Computed values

[transition-state theory on rev-vdW-DF2//r2SCAN+rVV10] a-SiO₂ (4.1 OH/nm²) bearing O-MoH(C₅H₅)₂* formed by O-H* + Cp2MoH2 → O-MoH(C₅H₅)₂* + H₂, reaction MoH(C5H5)2* + H2 → MoH2(C5H5)2* + H* (with that H on an atom that held the fragment, and then MoC10H12 leaves to the gas), supercell area 1.45 nm², p_gas = 10 Pa (remark: not checked against measurements; an approximate top, which may be no true saddle; one patch of a glass that a learned potential made; the precursor's own reaction is doubtful; the slab has a lower form): Arrhenius activation energy of the reaction from the adsorbed state (250 °C) = 1.21 eV, log10 of the rate constant of the reaction from the adsorbed state in s⁻¹ (250 °C) = 0.0, log10 of the reverse rate constant in s⁻¹ (250 °C) = 2.1, log10 of the reaction probability per collision (250 °C) = -12.7
[r2SCAN+rVV10] clean Cu(111), reaction [C6H5N]H* + SiH2(NEt2)2 → [C6H5N]SiH2(NEt2)* + HNEt2 (SiH2(NEt2)2 = bis(diethylamino)silane) at a full inhibitor layer of aniline (bound by aniline → C6H6N* + ½ H2; 5.4 per nm²), less one molecule per cell,, in-plane cell area 1.48 nm² (remark: an unconfirmed saddle): Bader charge of the reacting H atom at the transition state = 0.50 e, Bader charge of the reacting Si atom at the transition state = 2.98 e
[ωB97M-V//r2SCAN+rVV10] hydroxylated m-HfO₂(1̄11) (2.3 terminal OH/nm², 2.3 bridging OH/nm²), reaction O-H* + Ru(EtCp)2 → O-Ru(EtCp)* + EtCpH (Ru(EtCp)2 = bis(ethylcyclopentadienyl)ruthenium) at a full inhibitor layer of aniline (bound by aniline + OH* → C6H6N* + H2O; 4.6 per nm²), less one molecule per cell,, in-plane cell area 1.31 nm² (remark: not checked against measurements; from a constrained structure, not a true saddle): transition-state energy (relative to the separated reactants) = 5.76 eV, activation barrier (from the adsorbed state) = 6.71 eV, shift of the transition-state energy by the inhibitor (inhibited less uninhibited surface, each at its best site) = 4.48 eV
[transition-state theory on rev-vdW-DF2//r2SCAN+rVV10] bare TiN(100), reaction [C8H18O3P]* + Mo(CO)6 → [C8H18O3P]Mo(CO)5* + CO at a full inhibitor layer of octylphosphonic acid (bound by OctPO3H2 → PC8H18O3* + ½ H2; 5.0 per nm²), 1.78 nm² cell, gas at 10 Pa (remark: not checked against measurements; from a constrained structure, not a true saddle; with estimated vibrations): log10 of the reaction probability per collision (250 °C) = -42.9